First-principles data

DFT-r2SCAN predicts that the (100) surface of Ta3Mo [I4/mmm] (4.6 Å film) has a density of states N(E) averaged over approximately E_F ± 0.2 eV of 1.326 states/eV per atom.

DFT-r2SCAN predicts that PdAl4Si(110) surface [I41/amd] (8.4 Å film) has a density of states N(E) averaged over approximately E_F ± 0.2 eV of 0.332 states/eV per atom.